DFT results

a 5-atom Cu cluster on bare TiN(100), unreacted with the surface by DFT-PBEsol (remark: the same calculation in r2SCAN+rVV10 missed its lab check; the flat form isn't level) => energy of the heaped or upright form less the flat-lying form -0.59 eV